{"compound": "alpha-quartz GeO2", "space_group": "P3221", "system": "+2% biaxial strain in the (10-10) plane, other dimensions held", "method": "PET-OMat-S (machine-learned potential)", "strain energy per atom [meV/atom]": 3.667, "mean in-plane stress σ_∥ (positive = tensile) [GPa]": 1.954}
{"compound": "Ge1 S7 Sb3 Sc1", "space_group": "P3m1", "system": "-2% uniaxial strain along [0001]", "method": "r2SCAN+rVV10", "strain energy per atom [meV/atom]": 1.250, "applied uniaxial stress (σ > 0 for tension) [GPa]": -0.907}
{"compound": "Ba2RuNbO6", "space_group": "P4/mmm", "system": "+3% biaxial strain in the (001) plane", "method": "SevenNet-l3i5 (machine-learned potential)", "strain energy per atom [meV/atom]": 23.43, "mean in-plane stress σ_∥ (positive = tensile) [GPa]": 8.650}
{"compound": "ordered In₀.₅Ga₀.₅N", "space_group": "R3m", "system": "-1.2% biaxial strain in the (0001) plane", "method": "GFN1-xTB (tight binding)", "strain energy per atom [meV/atom]": 2.088, "mean in-plane stress σ_∥ (positive = tensile) [GPa]": -1.941}
{"compound": "PtCu₅ intermetallic", "space_group": "Cmmm", "system": "-2% uniaxial strain along [001]", "method": "MEAM (force field)", "strain energy per atom [meV/atom]": 1.089, "applied uniaxial stress (σ > 0 for tension) [GPa]": -1.358}
{"compound": "lithium hydroxide (LiOH)", "space_group": "P4/nmm", "system": "+0.75% uniaxial strain along [100]", "method": "PBE+D3(BJ)", "strain energy per atom [meV/atom]": 0.053, "applied uniaxial stress (σ > 0 for tension) [GPa]": 0.515}
{"compound": "SnGe3S4", "space_group": "C2/m", "system": "-1% biaxial strain in the (001) plane", "method": "r²SCAN", "strain energy per atom [meV/atom]": 1.809, "mean in-plane stress σ_∥ (positive = tensile) [GPa]": -1.234}
{"compound": "O1 S1 Sn1", "space_group": "P2₁3", "system": "+1% uniaxial strain along [110]", "method": "r²SCAN", "remark": "doubtful: it includes the strain energy of another functional's geometry", "strain energy per atom [meV/atom]": 0.833}
{"compound": "FeCo₂Pt intermetallic", "space_group": "Cm", "system": "-1.5% uniaxial strain along [001]", "method": "EAM (force field)", "strain energy per atom [meV/atom]": 1.896, "applied uniaxial stress (σ > 0 for tension) [GPa]": -3.400}
{"compound": "cubic pyrochlore scandium pyrogermanate", "system": "+1.6% biaxial strain in the (111) plane, other dimensions held", "method": "MACE-MPA-0 (machine-learned potential)", "strain energy per atom [meV/atom]": 7.370, "mean in-plane stress σ_∥ (positive = tensile) [GPa]": 6.816}
{"compound": "tantalum tungsten nitride TaW₂N₃", "space_group": "R32", "system": "+2% biaxial strain in the (0001) plane", "method": "MACE-MPA-0 (machine-learned potential)", "strain energy per atom [meV/atom]": 19.16, "mean in-plane stress σ_∥ (positive = tensile) [GPa]": 13.67}
{"compound": "high quartz (silicon dioxide)", "system": "-3.6% biaxial strain in the (11-20) plane", "method": "GGA-PBEsol", "strain energy per atom [meV/atom]": 22.62, "mean in-plane stress σ_∥ (positive = tensile) [GPa]": -7.200}
{"compound": "zirconium iron germanide Zr₂Fe₃Ge", "space_group": "P6₃/mmc", "system": "+1% uniaxial strain along [0001]", "method": "SevenNet-0 (machine-learned potential)", "strain energy per atom [meV/atom]": 0.736, "applied uniaxial stress (σ > 0 for tension) [GPa]": 1.567}
{"compound": "Pb3CdSe4", "space_group": "C2/m", "system": "+1.5% biaxial strain in the (100) plane", "method": "GGA-PBEsol", "strain energy per atom [meV/atom]": 2.488, "mean in-plane stress σ_∥ (positive = tensile) [GPa]": 1.024}
{"compound": "open-framework silicon (Si24)", "space_group": "Cmcm", "system": "-2.25% biaxial strain in the (001) plane", "method": "r²SCAN", "strain energy per atom [meV/atom]": 14.61, "mean in-plane stress σ_∥ (positive = tensile) [GPa]": -4.876}
{"compound": "Ge2 Nb1 Si2 Ti3", "space_group": "Pmmm", "system": "+1.5% uniaxial strain along [010]", "method": "PET-OMat-S (machine-learned potential)", "strain energy per atom [meV/atom]": 1.194, "applied uniaxial stress (σ > 0 for tension) [GPa]": 1.692}